1. Mg3Zn4Te7 in Cm, on the lattice of Cd3Zn4Te7: LDA calculated energy gap 1.46 eV
2. ordered In0.8Al0.2P0.4Sb0.6 in C2, no. 5, +3.6% shear strain between [001] and [010]: HSE06 effective mass of electrons 0.06 m0
3. TiKCs2F6 in Fm-3m, no. 225, -2.25% biaxial strain in the (111) plane: PET-OMat-S (machine-learned potential) E_strained − E_unstrained 3.010 meV per atom, mean in-plane stress σ∥ (positive = tensile) -1.144 GPa
4. SnInW6 in Pm-3, no. 200: SevenNet-l3i5 (machine-learned potential) volume per atom 17.0 Å³ per atom
5. Mg8Pt4Pd2ZnCu in P2/m: BEEF-vdW calculated energy gap 0.00 eV
6. CuAlOSe in P4/nmm, at 1 GPa: HSE06 calculated energy gap 0.00 eV
7. Zn3As2 in R-3c, no. 167: vdW-DF2 calculated energy gap 0.00 eV [lab value: Zn3As2 (tetragonal): band gap 0.93 eV (300 K)]
8. Co7Ag in Fm-3m: PBEsol volume per atom 11.2 Å³ per atom
9. ordered Mg0.5Cd0.5GeAs2 in P1, no. 1: HSE06 (remark: doubtful: it includes the strain energy of another functional's geometry) heat of formation -0.26 eV per atom
10. chalcopyrite MgGeP2, +1% biaxial strain in the (001) plane: HSE06 volume per atom 22.1 Å³ per atom
11. LaRhPdSbAs in P4/nmm: OFR2 (remark: doubtful: it includes the strain energy of another functional's geometry) heat of formation -1.02 eV per atom
12. Ag2GeO3 in Imm2, no. 44: PBEsol heat of formation -0.77 eV per atom
13. PtAu4Cu3 in Pmmm: PET-OMat-S (machine-learned potential) heat of formation -0.05 eV per atom
14. Mn3Si in Fm-3m: PBEsol+DMFT largest long-lived d-shell local moment in the paramagnetic state 2.223 μB, largest instantaneous d-shell magnetic moment 2.699 μB
15. Li2Ta2Se3S in P3m1: r2SCAN (remark: without LO-TO splitting) highest phonon wavenumber at q = 0 (without LO–TO splitting) 425 cm-1
16. ordered Si0.375Ge0.625 in R3m, no. 160, +3% biaxial strain in the (0001) plane: HSE06 unit cell dimension a 4.066 Å, unit cell dimension c 38.28 Å, crystal density 4.067 g/cm3, nearest-neighbor distance averaged over all atoms 2.423 Å, d_min(Ge–first shell) 2.408 Å, maximum distance from Ge to its first-shell neighbors 2.481 Å
17. In2Pd2AgNi in P3m1, no. 156, on the lattice of NiAgCu2In2: r2SCAN DOS within ~0.2 eV of EF 0.400 states/eV per atom
18. Hg5MgS6 in R32, no. 155: SevenNet-l3i5 (machine-learned potential) lowest ω_opt(Γ) (< 0 if imaginary) -87.46 cm-1
19. ordered In0.5Ga1.5Sb1.5As3.5 in R3m, no. 160: PET-MAD-S 1.6 (machine-learned potential) volume per atom 29.0 Å³ per atom
20. Be8HfTa3 in Fmmm: r2SCAN+SOC heat of formation -0.22 eV per atom
21. HfNb2Ga4 in Immm: r2SCAN volume per atom 16.8 Å³ per atom
22. GaZnAu4Ce in P42/mmc, no. 131: PET-OMat-S (machine-learned potential) heat of formation -0.48 eV per atom
23. ZrPbSi2O7 in C2, no. 5, on the lattice of CaZrSi2O7: evGW0@PBEsol calculated Eg^dir 5.640 eV
24. InZnAsS in R3m, no. 160: PBEsol lowest ω_opt(Γ) (< 0 if imaginary) 50.27 cm-1